First-principles data

When a 2D form of hexagonal NiO2 (nickel dioxide) (P63mc) (1-layer-thick film) is calculated with optPBE-vdW, the cleaving energy is 0.38 J m-2.
When 4Ha-niobium diselenide is calculated with HISS, the DOS near EF (about ±0.4 eV) is 0.605 states/eV per atom.
We ran SevenNet-0 (machine-learned potential) on a rhombohedral Br2IK(11-20) slab (R-3m) (film thickness 7.9 Å) and found that its surface energy per unit area is 0.09 J m-2.
We ran HSE on a neutral vacancy on the N sublattice (site 1 of 6) in orthorhombic ordered Ga0.125Al0.875N (Amm2) (periodic cell with 48 atoms) and found that its theoretical largest gap near EF is 2.065 eV, its theoretical highest occupied to lowest unoccupied eigenvalue gap is 1.309 eV, its cell spin magnetic moment is 1 μB and its largest single-site spin moment (m_max) is 0.086 μB.
We ran GGA-PBEsol on tetragonal Pd8W (I4/mmm) and found that its DOS near EF (about ±0.2 eV) is 0.798 states/eV per atom.
We ran HSE12s on an I atom occupying a Te lattice site (next to 2 Hf and 1 Zr) in monoclinic ordered Hf0.75Zr0.25S1.25Te0.75 (Pm) (on 1 of 6 sublattice sites) (remark: doubtful) and found that its cell spin magnetic moment is 0.058 μB and its largest single-site spin moment (m_max) is 0.008 μB.
When a thin film exposing the (11-20) face of Mg2PbS3 (around 8 Å in thickness, indices relative to the ordered structure's axes, outermost Pb exchanged for Zn) is calculated with HSE, the theoretical minimum vertical band gap is 2.073 eV.
We ran SevenNet-0 (machine-learned potential) on a monoclinic ordered In0.5GaAl0.5O3(010) slab (C2/c) (film thickness 9.0 Å) and found that its surface energy per unit area is 1.00 J m-2.
We ran r²SCAN on orthorhombic ordered SrMn2Si1.5Ge0.5 (Amm2) and found that its theoretical VBM–CBM gap is 0.00 eV.
When triclinic Cu12IrNi (P-1) is calculated with r²SCAN, the volume per atom is 11.6 Å3/atom.
When a sheet of Re2SSe3 (P-1) (2 layers) is calculated with rVV10, the ionization potential is 5.40 eV.
When a neutral Te-on-Ag antisite in AgAlSiTe4 (I-4) (35-atom cell) is calculated with HSE, the theoretical largest gap near EF is 0.825 eV, the theoretical highest occupied to lowest unoccupied eigenvalue gap is 0.825 eV, the cell spin magnetic moment is 1 μB and the largest single-site spin moment (m_max) is 0.358 μB.
When hexagonal Au2GaMg3Y3 (P-62m) is calculated with HSE, the DOS near EF (about ±0.4 eV) is 0.530 states/eV per atom.
We ran r²SCAN on tetragonal Cl5CrFLa (I4mm) (remark: doubtful: the cell and its end members may not have kept one structure) and found that its ΔE_mix vs. Fm-3m LaCrF6 and Fm-3m LaCrCl6 is 5.789 meV atom⁻¹.
When monoclinic ordered BaSi0.75Ge2.25 (Cm) is calculated with GGA-PBEsol, the ρ is 5.854 g cm⁻³, the mean distance to the closest neighbouring atom is 2.721 Å, the lattice constant a is 10.69 Å, the cell length b is 10.71 Å, the unit-cell parameter c is 8.313 Å and the conventional unit cell angle β is 129.9 degrees.
We ran GGA-PBEsol on an Al atom occupying a Ga lattice site (site 2 of 2) in tetragonal Ga3V (I4/mmm) (on 1 of 27 sublattice sites) and found that its ΔE_sub is -0.19 eV.